In the lab, AgTaO3 (perovskite type) shows a density of 9.244 g/cm³ (X-ray cell volume). At the r²SCAN+rVV10 level, AgTaO3 (space group R-3c) shows a density of 9.32 g/cm³, an energy above competing phases of -7 meV/atom and a cohesive energy of 6.28 eV/atom.

At the DFT (r2SCAN) level, Al4Si (space group R-3m) shows a volume of 15.5 Å³ per atom.